Simulation summary

Task: estimate the BEEF-vdW on rev-vdW-DF2 geometries result for an ordered monolayer of the thiol C6HF5S (R-SH → RS* + ½ H2, R = pentafluorophenyl) on bare Ta(110) (3.72 molecules per nm², 2 per cell) (remark: not checked against measurements; a packing with broken molecules is lower, so the layer may not last).
Answer: reaction energy per molecule (from the uncoated surface and the gas, negative if favourable) -2.71 eV

Q: What does rev-vdW-DF2 give for an ordered monolayer of the carboxylic acid C7HF5O2 (R-COOH → RCOO* + ½ H2, R = pentafluorophenyl) on bare Rh(111) (3.22 molecules per nm², 2 per cell) (remark: not checked against measurements)?
A: The reaction energy per molecule (from the uncoated surface and the gas, negative if favourable) is -1.30 eV, the reaction energy per area (from the uncoated surface and the gas, negative if favourable) is -4.2 eV/nm² and the work function of the uncoated surface is 5.45 eV.

Q: What does r2SCAN+rVV10 on rev-vdW-DF2 geometries give for an ordered monolayer of the alcohol C8H18O (R-OH → RO* + ½ H2, R = octyl) on unmodified copper (100) (4.51 molecules per nm², 2 per cell) (remark: not checked against measurements)?
A: The reaction energy per molecule (from the uncoated surface and the gas, negative if favourable) is -1.23 eV and the work function of the uncoated surface is 4.65 eV.

Task: estimate the rev-vdW-DF2 result for an ordered monolayer of the carboxylic acid C7H5F9O2 (R-COOH → RCOO* + H*, R = 1H,1H,2H,2H-perfluorohexyl, H* on a surface anion) on bare anatase TiO2(101) (3.45 molecules per nm², 2 per cell) (remark: not checked against measurements).
Answer: reaction energy per molecule (from the uncoated surface and the gas, negative if favourable) -1.64 eV and reaction energy per area (from the uncoated surface and the gas, negative if favourable) -5.7 eV/nm²

Q: What does BEEF-vdW on rev-vdW-DF2 geometries give for an ordered monolayer of the phosphonic acid C10H6F17O3P (R-PO(OH)2 → RPO3* + H2, R = 1H,1H,2H,2H-perfluorodecyl) on unmodified cobalt (0001) (3.81 molecules per nm², 2 per cell) (remark: not checked against measurements)?
A: The reaction energy per molecule (from the uncoated surface and the gas, negative if favourable) is -1.67 eV and the work function of the uncoated surface is 5.14 eV.

Q: What does rev-vdW-DF2 give for an ordered monolayer of the carboxylic acid C13H26O2 (R-COOH → RCOO* + ½ H2, R = dodecyl) on unmodified aluminum (111) (4.15 molecules per nm², 2 per cell) (remark: not checked against measurements; a thicker slab binds a little more weakly)?
A: The reaction energy per molecule (from the uncoated surface and the gas, negative if favourable) is -2.72 eV and the reaction energy per area (from the uncoated surface and the gas, negative if favourable) is -11.3 eV/nm².

Q: What does r2SCAN+rVV10 on rev-vdW-DF2 geometries give for an ordered monolayer of the carboxylic acid C12H22O2 (R-COOH → RCOO* + ½ H2, R = undec-10-enyl) on unmodified platinum (111) (5 molecules per nm², 1 per cell) (remark: not checked against measurements)?
A: The reaction energy per molecule (from the uncoated surface and the gas, negative if favourable) is -1.22 eV and the work function of the uncoated surface is 5.84 eV.

Q: What does optB88-vdW on rev-vdW-DF2 geometries give for an ordered monolayer of the aminosilane C15H36N2Si (O-H* + R-SiMe2(NMe2) → O-SiMe2R* + HNMe2, R = 11-aminoundecyl) on α-quartz SiO2(0001) with a surface concentration of geminal silanols of 9.7 × 10¹⁴ cm⁻² (1.95 molecules per nm², 2 per cell) (remark: not checked against measurements)?
A: The reaction energy per molecule (from the uncoated surface and the gas, negative if favourable) is -1.75 eV.

Q: What does rev-vdW-DF2 give for an ordered monolayer of the amine C18H39N (R-NH2 → RNH2*, R = octadecyl) on bare (10-10) surface of GaN (2.43 molecules per nm², 2 per cell) (remark: not checked against measurements; protons moved, so the layer isn't quite the equation's product)?
A: The reaction energy per molecule (from the uncoated surface and the gas, negative if favourable) is -3.38 eV and the reaction energy per area (from the uncoated surface and the gas, negative if favourable) is -8.2 eV/nm².

Q: What does optB88-vdW on rev-vdW-DF2 geometries give for an ordered monolayer of the phosphonic acid C11H25O4P (R-PO(OH)2 → RPO3H* + ½ H2, R = 11-hydroxyundecyl) on unmodified silver (111) (3.47 molecules per nm², 1 per cell) (remark: not checked against measurements)?
A: The reaction energy per molecule (from the uncoated surface and the gas, negative if favourable) is -2.51 eV.

Q: What does BEEF-vdW on rev-vdW-DF2 geometries give for an ordered monolayer of the sulfonic acid C4H10O3S (R-SO3H → RSO3* + H*, R = butyl, H* on a surface anion) on clean h-La2O3(0001) surface (3.74 molecules per nm², 2 per cell) (remark: not checked against measurements; includes a rearrangement of the surface)?
A: The reaction energy per molecule (from the uncoated surface and the gas, negative if favourable) is -2.50 eV.

Task: estimate the BEEF-vdW on rev-vdW-DF2 geometries result for an ordered monolayer of the phosphonic acid C6H7O3P (R-PO(OH)2 → RPO3H* + ½ H2, R = phenyl) on bare (110) surface of RuAl (3.19 molecules per nm², 2 per cell) (remark: not checked against measurements; r2SCAN+rVV10's magnetism here may be an artefact; a ring has leant over, and binds through its carbons).
Answer: reaction energy per molecule (from the uncoated surface and the gas, negative if favourable) -1.50 eV

Q: What does BEEF-vdW on rev-vdW-DF2 geometries give for an ordered monolayer of the carboxylic acid C11H5F17O2 (R-COOH → RCOO* + H*, R = 1H,1H,2H,2H-perfluorodecyl, H* on a surface anion) on clean β-Ga2O3(010) slab (1.46 molecules per nm², 1 per cell) (remark: not checked against measurements; the uncoated surface has a lower, rebuilt form)?
A: The reaction energy per molecule (from the uncoated surface and the gas, negative if favourable) is -3.53 eV.

Q: What does r2SCAN+rVV10 on rev-vdW-DF2 geometries give for an ordered monolayer of the thiol C8H18S (R-SH → RS* + ½ H2, R = octyl) on unmodified rhenium (0001) (5.08 molecules per nm², 1 per cell) (remark: not checked against measurements)?
A: The reaction energy per molecule (from the uncoated surface and the gas, negative if favourable) is -2.64 eV and the work function of the uncoated surface is 5.16 eV.

Q: What does optB88-vdW on rev-vdW-DF2 geometries give for an ordered monolayer of the alcohol C4H10O (R-OH → RO* + H*, R = butyl, H* on a surface anion) on bare rutile GeO2(110) (3.74 molecules per nm², 2 per cell) (remark: not checked against measurements; sensitive to the slab's thickness; protons moved, so the layer isn't quite the equation's product)?
A: The reaction energy per molecule (from the uncoated surface and the gas, negative if favourable) is -1.91 eV.

Task: estimate the BEEF-vdW on rev-vdW-DF2 geometries result for an ordered monolayer of the phosphonic acid C8H19O3P (R-PO(OH)2 → RPO3H* + ½ H2, R = octyl) on bare ZrN(100) (3.18 molecules per nm², 1 per cell) (remark: not checked against measurements).
Answer: reaction energy per molecule (from the uncoated surface and the gas, negative if favourable) -4.07 eV and work function of the uncoated surface 2.71 eV

Q: What does rev-vdW-DF2 give for an ordered monolayer of the amine C12H27N (R-NH2 → RNH2*, R = dodecyl) on unmodified palladium (111) (4.36 molecules per nm², 2 per cell) (remark: not checked against measurements; r2SCAN+rVV10's magnetism here may be an artefact)?
A: The reaction energy per molecule (from the uncoated surface and the gas, negative if favourable) is -1.81 eV, the reaction energy per area (from the uncoated surface and the gas, negative if favourable) is -7.9 eV/nm² and the work function of the uncoated surface is 5.56 eV.

Task: estimate the r2SCAN+rVV10 on rev-vdW-DF2 geometries result for an ordered monolayer of the aminosilane C8H21NSi (O-H* + R-SiMe2(NMe2) → O-SiMe2R* + HNMe2, R = butyl) on hydroxyl-covered m-HfO2(001) bearing 7.6 bridging OH/nm² (2.53 molecules per nm², 2 per cell) (remark: not checked against measurements).
Answer: reaction energy per molecule (from the uncoated surface and the gas, negative if favourable) -1.06 eV

Task: estimate the rev-vdW-DF2 result for an ordered monolayer of the phosphonic acid C12H24F3O3P (R-PO(OH)2 → RPO3H* + ½ H2, R = 12,12,12-trifluorododecyl) on bare (100) surface of TiN (3.2 molecules per nm², 2 per cell) (remark: not checked against measurements).
Answer: reaction energy per molecule (from the uncoated surface and the gas, negative if favourable) -3.94 eV, reaction energy per area (from the uncoated surface and the gas, negative if favourable) -12.6 eV/nm² and work function of the uncoated surface 3.18 eV

Q: What does optB88-vdW on rev-vdW-DF2 geometries give for an ordered monolayer of the thiol C12H26S (R-SH → RS* + H*, R = dodecyl, H* on a surface anion) on bare (100) surface of MgO (3.79 molecules per nm², 1 per cell) (remark: not checked against measurements; protons moved, so the layer isn't quite the equation's product)?
A: The reaction energy per molecule (from the uncoated surface and the gas, negative if favourable) is -1.89 eV.

Task: estimate the r2SCAN+rVV10 on rev-vdW-DF2 geometries result for an ordered monolayer of the aminosilane C15H35NSi (O-H* + R-SiMe2(NMe2) → O-SiMe2R* + HNMe2, R = undecyl) on OH-terminated 4H-SiC(0001), one OH per outermost Si atom (2.04 molecules per nm², 1 per cell) (remark: not checked against measurements; on the hexagonally stacked one of this polytype's two terraces).
Answer: reaction energy per molecule (from the uncoated surface and the gas, negative if favourable) -1.05 eV

Task: estimate the r2SCAN+rVV10 on rev-vdW-DF2 geometries result for an ordered monolayer of the alcohol C18H38O (R-OH → RO* + ½ H2, R = octadecyl) on bare (110) surface of NiAl (4.33 molecules per nm², 1 per cell) (remark: not checked against measurements).
Answer: reaction energy per molecule (from the uncoated surface and the gas, negative if favourable) -2.43 eV and work function of the uncoated surface 4.86 eV

Task: estimate the optB88-vdW on rev-vdW-DF2 geometries result for an ordered monolayer of the sulfonic acid C10H5F17O3S (R-SO3H → RSO3* + H*, R = 1H,1H,2H,2H-perfluorodecyl, H* on a surface anion) on bare α-Al2O3(1-102) slab (3.08 molecules per nm², 3 per cell) (remark: not checked against measurements).
Answer: reaction energy per molecule (from the uncoated surface and the gas, negative if favourable) -4.53 eV

Q: What does r2SCAN+rVV10 on rev-vdW-DF2 geometries give for an ordered monolayer of the carboxylic acid C12H24O2 (R-COOH → RCOO* + ½ H2, R = undecyl) on unmodified tungsten (110) (4.72 molecules per nm², 1 per cell) (remark: not checked against measurements; a carboxylate has bent over, and binds through its carbon too)?
A: The reaction energy per molecule (from the uncoated surface and the gas, negative if favourable) is -3.21 eV.